DFT results

When the gas-phase dissociative ionization e⁻ + Pd(allyl)(NH2) → Pd(allyl)⁺ + NH2 + 2 e⁻ is calculated with B2GP-PLYP-D3(BJ)//ωB97X-D3(BJ) (remark: not checked against measurements), the thermochemical threshold energy at 0 K is 9.27 eV.
When the aqueous cleavage of the Si-Si bond of SiH(NH2)2-SiH3 (a cluster model of silicon-rich nitride) by OH⁻ (1 M etchant, 3 more waters treated explicitly, associative channel) is calculated with PBE0-D3(BJ)/SMD//B3LYP-D4 (remark: this method missed its lab check), the Gibbs energy of the reactant complex relative to the separated reactants (25 °C) is 29.9 kJ/mol, the Gibbs energy of the first transition state relative to the separated reactants (Si-O forms, 25 °C) is 46.0 kJ/mol, the Gibbs energy of the first intermediate relative to the separated reactants (adduct, 25 °C) is 19.4 kJ/mol, the Gibbs energy of the second transition state relative to the separated reactants (Si-Si breaks, 25 °C) is 28.8 kJ/mol, the Gibbs energy of the second intermediate relative to the separated reactants (with the bond broken and a new group on the center, 25 °C) is -8.5 kJ/mol and the Gibbs energy of the third transition state relative to the separated reactants (H transfer, 25 °C) is -2.0 kJ/mol.
When the gas-phase dissociation GeMe3(NHtBu)⁺ → GeMe2(NHtBu)⁺ + CH3 is calculated with ωB97M-V//ωB97X-D3(BJ) (remark: not checked against measurements), the dissociation energy at 0 K is 1.44 eV.
When a H interstitial defect (Hᵢ) in Si (charge 0, spin 1/2, about D3d symmetry, nucleus: Si with 1 H at 1.62 Å and 3 Si at 2.32 Å, with the most spin, mean of 2 alike) is calculated with PBEsol on HSE06 geometries (remark: this charge is never the stable one; probably depends on the cell's size; the isotropic part lacks core polarization), the isotropic ²⁹Si hyperfine coupling a is -65.5 MHz and the axial ²⁹Si hyperfine coupling b (A∥ = a + 2b) is -16.4 MHz.
When SiH₄ on a-SiO₂ with 4.1 F per nm² (molecular adsorbate, areal density 0.69 nm⁻²) is calculated with ωB97M-V//r²SCAN+rVV10 (remark: not checked against measurements; one small patch, and a learned potential made the glass; the surface is metastable, as it has a lower form), the adsorption energy (negative if bound) is -0.31 eV.
We ran optB88-vdW//r²SCAN+rVV10 on the reaction [C6H6N]* + WF6 → F* + [C6H6N]WF5 at a full inhibitor layer of aniline (bound by aniline + OH* → C6H6N* + H2O; 4.5 per nm²), less one molecule per cell, on a-Al₂O₃ (7.2 OH/nm²) (A = 1.11 nm² per cell) (remark: not checked against measurements; from a constrained structure, not a true saddle; one patch of a glass that a learned potential made; the slab has a lower form) and found that its transition-state energy (relative to the separated reactants) is 0.57 eV and its activation barrier (from the adsorbed state) is 1.40 eV.
We ran LAK on r²SCAN geometries on a Ga atom (bonded to 4 O; 2.44 Å from the defect) at interstitial H (charge -1; as a hydroxyl; nearest metals Ga at 2.4 Å, In at 2.5 Å, In at 2.7 Å, In at 2.9 Å and In at 3.1 Å) in amorphous InGaZnO4 (remark: such values missed their lab check; a learned potential made the glass; metals trap two of the electrons, and in HSE06 such forms are almost never as stable as charge +1; includes a lasting rearrangement of the glass) and found that its quadrupole coupling C_Q of ⁷¹Ga is 20.9 MHz.
We ran GGA-PBEsol on the band of the bend of OH bonded to three Zn (the higher in wavenumber of 2 such; one mode per cell) at the reacting site after the step O-H* + SiMe3(NMe2) → O-SiMe3* + HNMe2 on hydroxylated wurtzite ZnO(0001) (5.6 bridging OH/nm²) (in-plane cell area of 1.1 nm²) (remark: not checked against measurements; the slab has an unscreened polarization field; the product may have lower forms; rough, from few k-points) and found that its infrared intensity (per cell, summed over both in-plane directions) is 18 km/mol.
We ran ωB97M-V//ωB97X-D3(BJ) on the gas-phase dissociation ZnCl(acac)⁻ → ZnCl + acac⁻ (acac: acetylacetonato) (remark: not checked against measurements) and found that its dissociation energy at 0 K is 1.99 eV.
We ran B3LYP-D4/C-PCM on the first transition state in the aqueous cleavage of the Si-C bond of Si(OH)3-CH2Si(OH)3 (a cluster model of SiC or SiCO) by OH⁻ (3 further explicit waters, etchant at 1 mol/L, associative path; at this point: Si-O forms and H transfer) and found that its Si-C distance (bond to the leaving group) is 1.888 Å, its magnitude of the imaginary frequency is 752 cm-1, its Si-O distance (forming bond) is 1.974 Å and its angle between the forming bond and the bond to the leaving group is 86 degrees.
We ran r²SCAN+rVV10 on a surface Ru atom (bonded to 2 H and 9 Ru, and to O of the adsorbate; level with the adsorbate-free surface's top heavy atom; one of 3 alike) beside reacted acetone (turned into C3H7O (with H from the slab, on Ru)) on Ru(0001), with a full layer of H in fcc hollows (coverage 0.99 per nm²) (remark: other products may be lower) and found that its shortest bond length Ru-H is 1.87 Å, its longest bond length Ru-H is 1.89 Å, its shortest bond length Ru-Ru is 2.61 Å, its longest bond length Ru-Ru is 2.76 Å and its bond length Ru-O (to the adsorbate) is 2.13 Å.
We ran DD-RSH-CAM on As on the C site (As(C)) in B₄C (No. 8) (Wyckoff 2a site, 6-fold coordinated by B, mean neighbour distance 1.74 Å) (remark: this method missed its lab check) and found that its transition level above valence band (+1/-1) is 3.22 eV and its transition level below conduction band (+1/-1) is 0.80 eV.
We ran rev-vdW-DF2 on the elementary step cyclo[CH(O)CH₂CH₂CHCHCH]* → cyclo[CCHCH(O)CH₂CH₂CH]* + H* on the W(110) surface (remark: this method missed its lab check) and found that its activation barrier from the adsorbed reactant is 0.42 eV.
When Cu in place of one Ta atom 0.8 Å below the Si-terminated TaSi2(10-12) surface is calculated with rev-vdW-DF2, the height of Cu above the clean surface's top atoms is -1.01 Å, the displacement of Cu from the lattice site is 0.22 Å, the distance from Cu to the nearest Si is 2.40 Å, the Bader charge of Cu is -0.08 e and the largest displacement of a host atom is 0.85 Å.
When the gas-phase reaction PdCp(allyl) + H2O → PdCp(OH) + propene is calculated with r²SCAN-D4//PBE0-D3(BJ) (remark: not checked against measurements; a ground state's spin is unsure), the reaction enthalpy at 298 K is 146.2 kJ/mol.
We ran rev-vdW-DF2 on the reaction HI* + F* → HF* + I* on Mo(110) and found that its I-H distance in the transition state (breaking bond) is 1.73 Å, its H-F distance in the transition state (forming bond) is 1.57 Å, its magnitude of the transition state's imaginary frequency (rigid slab) is 376 cm-1, its net Bader charge on the adsorbate in the transition state is -0.66 e and its zero-point correction to the forward barrier is -0.01 eV.
When a Si dangling bond (backed by two C and one N) near the interface of nitrided SiO2 on 4H-SiC(11-20) (0.6 Å into the 4H-SiC from interface 1, total charge 0, reaction: Si• + NH3 → Si-NH2 + H) is calculated with HSE06 + transition-state theory with a kT/h prefactor (remark: one path at one site in one model; the bonds that change differ from those named; not checked against measurements), the log10 of the zero-point-corrected forward rate per second (at 125 °C) is -1.3, the log10 of the zero-point-corrected forward rate per second (at 400 °C) is 4.7, the log10 of the zero-point-corrected reverse rate per second (at 125 °C) is 9.6 and the log10 of the zero-point-corrected reverse rate per second (at 400 °C) is 11.2.
When a Mo interstitial defect (Moᵢ) in anosovite-type Ta₃N₅ is calculated with r²SCAN (remark: the spin is unsure; a lower state may be missing), the local moment on the Mo atom (charge +4, in its PAW sphere) is 1.36 μB.
When a regular Ga atom (as a self-trapping site) near the interface of amorphous HfO2 on amorphous InGaZnO4 (layer: amorphous InGaZnO₄, distance from interface 1: 6.4 Å, bonded atoms: 4 O) is calculated with TASK (remark: one site in one model; shallow levels aren't counted), the stable charge across the gap of amorphous InGaZnO4 is 0.00 e.
We ran RPBE on C at the Ru/TiN coincidence phase boundary, (0001) plane of Ru against the N-terminated (111) plane of TiN (1 solute per 1.01 nm², 16:13 surface unit cell match, twist angle 13.9°, TiN strain 0.3% and 0.3%) (remark: the same calculation in r2SCAN missed its lab check; an idealized interface, with no sites tried inside the TiN) and found that its Rice-Wang change in the work of separation per solute atom (negative if embrittling) (solute on the TiN fracture surface) is -0.60 eV.
We ran r²SCAN-D4//ωB97X-D3(BJ) on GeH₄ + HCOOH → GeH₃OCHO + H₂ (gas-phase protonolysis) (remark: the same calculation in ωB97M-V missed its lab check on activation energies) and found that its activation enthalpy at 298 K (from separated reactants, singlet path) is 132.1 kJ/mol.
We ran transition-state theory on ωB97M-V//r²SCAN+rVV10 on the reaction N-H* + Ru(EtCp)(NC4H4) → N-Ru(EtCp)* + pyrrole (Ru(EtCp)(NC4H4) = (ethylcyclopentadienyl)(pyrrolyl)ruthenium) at a full inhibitor layer of acetic acid (bound by AcOH + NH2* → C2H3O2* + NH3; 4.3 per nm²) on amorphous Si₃N₄ with 4.3×10¹⁴ cm⁻² NH₂ and 4.3×10¹⁴ cm⁻² NH (1.16 nm² slab cell, gas phase at 10 Pa) (remark: not checked against measurements; its edge-sharing tetrahedra may be unusually reactive; one patch of a glass that a learned potential made; the slab has a lower form; with estimated vibrations) and found that its Arrhenius activation energy of the reaction from the adsorbed state (250 °C) is 2.36 eV, its log10 of the rate constant of the reaction from the adsorbed state in s⁻¹ (250 °C) is -10.5, its log10 of the reverse rate constant in s⁻¹ (250 °C) is 7.0, its Arrhenius activation energy of desorption of the gaseous product (250 °C) is 1.19 eV, its log10 of the rate constant of desorption of the gaseous product in s⁻¹ (250 °C) is 7.2 and its log10 of the reaction probability per collision (250 °C) is -20.3.
We ran HSE06-D3(BJ)//r²SCAN+rVV10 on the reaction C2H4(g) → C2H4* (addition to dangling bonds; one C atom bonds to each site) at an atom of a step's edge and a top atom bonded to it (bare C and bare Si) on otherwise H-covered 4H-SiC(0001) with bilayer steps (2.62 nm² cell) (remark: not checked against measurements) and found that its adsorption energy before reaction (negative if bound) is -0.74 eV and its reaction energy (from the separated reactants to the product) is -2.73 eV.
We ran PBEsol on r²SCAN geometries on Mg substituted at the Ti position in non-crystalline TiSi (mean of the per-site values) (remark: not checked against measurements; a learned potential made the glass) and found that its substitution energy (against bulk Mg and bulk Ti) is 1.35 eV.
We ran optB88-vdW//rev-vdW-DF2 on Ru(OH)(a) → Ru(a) + OH(a) on the RuAl(100) surface terminated by Al (remark: this method puts whole depositions too far uphill) and found that its reaction energy (each species adsorbed separately) is -0.53 eV.
When Fe on Sc's site at the coherent twin boundary on (111) in Al3Sc (Pm-3m) is calculated with r²SCAN, the Bader charge of Fe (on the site nearest the fault plane) is -0.27 e, the distance from Fe to its nearest atom (on the site nearest the fault plane) is 2.797 Å, the Bader charge of Fe (far from the fault) is -0.33 e, the distance from Fe to its nearest atom (far from the fault) is 2.805 Å and the relaxation volume (far from the fault) is -8.9 Å³.
When gaseous SiBr4 (name: silicon tetrabromide) is calculated with CCSD(T)//ωB97X-D3(BJ) (remark: not checked against measurements), the vertical electron affinity is 0.00 eV, the adiabatic electron affinity is 1.13 eV and the anion vertical detachment energy is 2.79 eV.
We ran transition-state theory on r²SCAN+rVV10 on the reaction [C5H4N]* + Ru(PhEt)(Et-chd) → [C5H4N]Ru(PhEt)* + Et-chd (Ru(PhEt)(Et-chd) = (1-ethyl-1,4-cyclohexadiene)(ethylbenzene)ruthenium) at a full inhibitor layer of pyridine (bound by pyridine → C5H4N* + ½ H2; 4.5 per nm²) on clean TiN(100) surface (1.78 nm² slab cell, gas phase at 10 Pa) (remark: not checked against measurements; from a constrained structure, not a true saddle; its electronic state is in doubt; the final products' energy is unknown; with estimated vibrations) and found that its log10 of the net rate per site in s⁻¹, ignoring competing reactions (150 °C) is -67.7, its log10 of the net rate per site in s⁻¹, ignoring competing reactions (250 °C) is -55.0 and its log10 of the net rate per site in s⁻¹, ignoring competing reactions (350 °C) is -46.4.
When the P self-interstitial (Pᵢ) in GaP (charge 0, spin 1/2, about Cs symmetry, nucleus: Ga with 4 P at 2.36 to 2.37 Å, 5.42 Å from the atom with the most spin, mean of 2 alike) is calculated with DD-PBE0 on HSE06 geometries, the net spin on the atom (in its Voronoi cell) is 0.010 electrons.
We ran r²SCAN on HfO₂ (No. 14) (baddeleyite phase, a < b < c, β = 100°, equibiaxial tensile strain in the (100) plane, relaxed along the plane normal) and found that its mean in-plane true stress (at 0.8% biaxial strain) is 3.42 GPa, its mean in-plane true stress (at 2% biaxial strain) is 8.22 GPa, its mean in-plane true stress (at 3% biaxial strain) is 11.7 GPa, its mean in-plane true stress (at 4% biaxial strain) is 14.5 GPa, its mean in-plane true stress (at 4.8% biaxial strain) is 15.7 GPa and its mean in-plane true stress (at 5% biaxial strain) is 15.7 GPa.
We ran HISS on Al_In with added H near the a-Al₂O₃/a-In₃GaZn₂O₈ interface (0.1 Å deep in a-Al₂O₃, measured from interface 1) (remark: one site in one model; a metastable level in HSE06; its depth differs with its charge; the same calculation in HSE06 missed its lab check) and found that its transition level above valence band of amorphous In3GaZn2O8 (+3/+2) is 1.62 eV.
When a F interstitial defect (Fᵢ) in GaN (total spin moment of 0 μB in the +1 charge state and 1 μB in the 0 charge state) is calculated with r²SCAN (remark: one charge is never the lowest (negative U); one vibration describes it poorly; such barriers missed their lab check, and real ones can be far lower), the classical capture barrier from the configuration-coordinate curves (electron capture at charge +1) is 0.04 eV and the classical capture barrier from the configuration-coordinate curves (hole capture at charge 0) is 0.52 eV.